compound; symmetry; system; theory; remark; mean distance to the nearest neighbour [Å]; distance between the film's outermost nuclei [Å]; shortest distance between two atoms [Å]
(100) Pd2PuSi2 surface; I4/mmm, no. 139; 6.1 Å thick film; DFT-PBEsol; not the ground state; 2.513; 4.140; 2.340
(10-10) AlCo5 surface; P-62m, no. 189; 7.4 Å thick film; DFT-PBEsol; -; 2.360; 5.977; 2.326